Calculated properties

## gas-phase dissociative ionization e⁻ + Cu(OH)(iPr-amd) → Cu(iPr-amd) + OH⁺ + 2 e⁻, iPr-amd: N,N'-diisopropylacetamidinato
B2GP-PLYP-D3(BJ)//ωB97X-D3(BJ) results
remark: not checked against measurements; the double hybrid and the other functionals disagree
thermodynamic energy threshold E$_{thr}$ at 0 K: 15.54 eV

## gas-phase dissociative electron attachment e⁻ + SbCl3(NHMe2) → SbCl2(NHMe2)⁻ + Cl
CCSD(T)//ωB97X-D3(BJ) results
remark: not checked against measurements
thermodynamic energy threshold E$_{thr}$ at 0 K: 1.57 eV

## gas-phase dissociative ionization e⁻ + Cu(acac)(thf) → Cu(thf) + acac⁺ (rearranged) + 2 e⁻, acac: acetylacetonato, thf: tetrahydrofuran
r2SCAN-D4//ωB97X-D3(BJ) results
remark: not checked against measurements
thermodynamic energy threshold E$_{thr}$ at 0 K: 12.44 eV

## the gas-phase ion-pair formation e⁻ + Ni(C2H4)(CO)2 → Ni(CO)2⁻ + C2H4⁺ + e⁻
CCSD(T)//ωB97X-D3(BJ) results
remark: not checked against measurements; some of this molecule's thresholds have a large triples correction; spin-contaminated
thermodynamic energy threshold E$_{thr}$ at 0 K: 11.58 eV

## AsH(NiPr$_{2}$) + H⁻ channel of DEA to gaseous AsH$_{2}$(NiPr$_{2}$)
B2GP-PLYP-D3(BJ)//ωB97X-D3(BJ) results
remark: not checked against measurements
thermodynamic energy threshold E$_{thr}$ at 0 K: 2.15 eV

## process e⁻ + GaH$_{2}$(hmds)(g) → GaH$_{2}$(g) + hmds⁺(g, rearranged) + 2 e⁻, hmds: bis(trimethylsilyl)amido
B2GP-PLYP-D3(BJ)//ωB97X-D3(BJ) results
remark: not checked against measurements
thermodynamic energy threshold E$_{thr}$ at 0 K: 9.81 eV

## dissociative electron capture by gaseous Nb(CF$_{3}$)Cl$_{4}$ to give Nb(CF$_{3}$)Cl$_{3}$⁻ and atomic chlorine
ωB97M-V//ωB97X-D3(BJ) results
remark: not checked against measurements
thermodynamic energy threshold E$_{thr}$ at 0 K: -0.05 eV

## gas-phase dissociative electron attachment e⁻ + Sc(iPr)Cl2 → Sc(iPr)Cl⁻ (rearranged) + Cl
r2SCAN-D4//ωB97X-D3(BJ) results
remark: not checked against measurements
thermodynamic energy threshold E$_{thr}$ at 0 K: 4.53 eV

## dissociative electron capture by gaseous WCl$_{5}$(NiPr$_{2}$) to give WCl$_{4}$(NiPr$_{2}$)⁻ and atomic chlorine
r2SCAN-D4//ωB97X-D3(BJ) results
remark: not checked against measurements
thermodynamic energy threshold E$_{thr}$ at 0 K: -0.28 eV

## WCl$_{4}$(AsH$_{3}$)⁺ + O + 2e⁻ channel in electron ionization of gaseous WOCl$_{4}$(AsH$_{3}$)
CCSD(T)//ωB97X-D3(BJ) results
remark: not checked against measurements; some of this molecule's thresholds have a large triples correction
thermodynamic energy threshold E$_{thr}$ at 0 K: 13.66 eV

## gas-phase dissociative ionization e⁻ + WCl5(NEt2) → WCl5 + NEt2⁺ (rearranged) + 2 e⁻
B2GP-PLYP-D3(BJ)//ωB97X-D3(BJ) results
remark: not checked against measurements
thermodynamic energy threshold E$_{thr}$ at 0 K: 7.65 eV

## EI channel yielding rearranged C5HF6O2⁺ and neutral SnCl$_{3}$ from gas-phase SnCl$_{3}$(C5HF6O2), with 2 electrons outgoing, hfac: hexafluoroacetylacetonato
B2GP-PLYP-D3(BJ)//ωB97X-D3(BJ) results
remark: not checked against measurements
thermodynamic energy threshold E$_{thr}$ at 0 K: 13.18 eV

## the gas-phase dissociative ionization e⁻ + MnCp(CO)2(PF3) → MnCp(CO)(PF3)⁺ + CO + 2 e⁻
B2GP-PLYP-D3(BJ)//ωB97X-D3(BJ) results
remark: not checked against measurements; the double hybrid and the other functionals disagree; a ground state's spin is unsure
thermodynamic energy threshold E$_{thr}$ at 0 K: 10.44 eV

## gas-phase dissociative electron attachment e⁻ + Hf(OMe)4(py) → Hf(OMe)3(py)⁻ (rearranged) + OCH3, py: pyridine
r2SCAN-D4//ωB97X-D3(BJ) results
remark: not checked against measurements
thermodynamic energy threshold E$_{thr}$ at 0 K: 3.28 eV

## gas-phase ion-pair formation e⁻ + LaCp2(SH) → LaCp2⁺ + SH⁻ + e⁻
B2GP-PLYP-D3(BJ)//ωB97X-D3(BJ) results
remark: not checked against measurements
thermodynamic energy threshold E$_{thr}$ at 0 K: 6.53 eV

## gas-phase dissociative electron attachment e⁻ + HNsBu2 → NsBu2⁻ + H, parent molecule: di-sec-butylamine
CCSD(T)//ωB97X-D3(BJ) results
remark: not checked against measurements
thermodynamic energy threshold E$_{thr}$ at 0 K: 3.02 eV

## gas-phase dissociative ionization e⁻ + MnEt(CO)5 → Mn(CO)5 + C2H5⁺ + 2 e⁻
r2SCAN-D4//ωB97X-D3(BJ) results
remark: not checked against measurements
thermodynamic energy threshold E$_{thr}$ at 0 K: 9.86 eV

## the gas-phase dissociative ionization e⁻ + ScCl2(NEt2) → ScCl(NEt2) + Cl⁺ + 2 e⁻
PBE0-D3(BJ)//ωB97X-D3(BJ) results
remark: not checked against measurements
thermodynamic energy threshold E$_{thr}$ at 0 K: 18.23 eV

## gas-phase dissociative electron attachment e⁻ + LaCl2(OiPr) → LaCl2 + OiPr⁻
CCSD(T)//ωB97X-D3(BJ) results
remark: not checked against measurements
thermodynamic energy threshold E$_{thr}$ at 0 K: 3.35 eV

## the gas-phase dissociative ionization e⁻ + W(CO)5(NMe3) → W(CO)4(NMe3) + CO⁺ + 2 e⁻
B2GP-PLYP-D3(BJ)//ωB97X-D3(BJ) results
remark: not checked against measurements
thermodynamic energy threshold E$_{thr}$ at 0 K: 15.82 eV

## the gas-phase dissociative ionization e⁻ + ZnEt2(AsH3) → ZnEt2⁺ + AsH3 + 2 e⁻
CCSD(T)//ωB97X-D3(BJ) results
remark: not checked against measurements
thermodynamic energy threshold E$_{thr}$ at 0 K: 8.31 eV

## gas-phase dissociative electron attachment e⁻ + CrO2(OH)(OiPr) → CrO(OH)(OiPr)⁻ + O
r2SCAN-D4//ωB97X-D3(BJ) results
remark: not checked against measurements; the double hybrid and the other functionals disagree
thermodynamic energy threshold E$_{thr}$ at 0 K: 3.88 eV

## gas-phase ion-pair process e⁻ + ZrCl$_{3}$(O$_{2}$CH) → ZrCl$_{3}$⁺ + O$_{2}$CH⁻ + e⁻
CCSD(T)//ωB97X-D3(BJ) results
remark: not checked against measurements
thermodynamic energy threshold E$_{thr}$ at 0 K: 9.76 eV

## gas-phase dissociative electron attachment e⁻ + SnCl2(SMe2) → SnCl(SMe2)⁻ (as loosely held pieces) + Cl
CCSD(T)//ωB97X-D3(BJ) results
remark: not checked against measurements
thermodynamic energy threshold E$_{thr}$ at 0 K: 3.05 eV